Calculated properties

ZnCl2 adsorbed on bare bixbyite-structured In2O3(111), associative (non-dissociative) adsorption at 0.56 nm⁻²
functional: r2SCAN+rVV10
net Bader charge of the adsorbate: -0.09 e
adsorption-induced vacuum level shift: 0.59 eV

Nb(CH3)3Cl2/NbSi2(10-12) (Si-terminated)
functional: rev-vdW-DF2
remark: this method missed its lab check on binding energies
harmonic free energy of adsorption at 10 Pa and 200 °C: 0.02 eV
harmonic free energy of adsorption at 10 Pa and 300 °C: 0.37 eV
harmonic free energy of adsorption at 10 Pa and 400 °C: 0.72 eV

AlH3(N(CH3)3) adsorbed on Al-terminated RuAl(100) precovered with 14.9 Al per nm², A = 1.07 nm²
functional: optB88-vdW//rev-vdW-DF2
remark: the same calculation in rev-vdW-DF2 missed its lab check on clean surfaces; a bond is so stretched that an adsorbate may be little more than its pieces; an adsorbed state may be short-lived; the layer is metastable
E_ads (negative if bound): -1.10 eV
ΔΔE_ads vs. clean surface (positive = weaker binding): 0.98 eV

Si(100)-2×1:H, with a single H on every dimer atom, reaction Si-H* + SiH2I2 → Si-I* + SiH3I, supercell area of 1.18 nm²
functional: optB88-vdW//r2SCAN+rVV10
remark: not checked against measurements
adsorbed-product state energy with respect to the isolated reactants: -0.65 eV
reaction energy from the separated reactants to the separated products: -0.31 eV
desorption energy of the gaseous by-product: 0.34 eV